Simulation summary

Within DFT (PBEsol), FeTi2Te4 (#12) is found to have a formation enthalpy of -0.5 eV/atom.
Within DFT (PBEsol), Hf3Pd4Si4 (Immm) is found to have a formation enthalpy of -0.9 eV/atom.
Mg2SnSiN4 (I-42m) was studied in MACE-MPA-0+D3(BJ) (machine-learned potential), where its formation enthalpy equals -0.9 eV/atom.
SrPt2AlGe (#129) was studied in PET-OMAD-S (machine-learned potential), where its formation enthalpy equals -0.9 eV/atom.
Within RPA@r2SCAN, Hf5Zn2Al (#139) is found to have a formation enthalpy of -0.2 eV/atom.
HAlS2 (Pmn21) was studied in DFT-LDA (remark: doubtful: it includes the strain energy of another functional's geometry), where its formation enthalpy equals -0.9 eV/atom.
Within DFT (PBEsol), AgInSeS (#160) is found to have a formation enthalpy of -0.3 eV/atom.
BaSr2RhO5 (Immm) was studied in r2SCAN meta-GGA, where its formation enthalpy equals -2.4 eV/atom.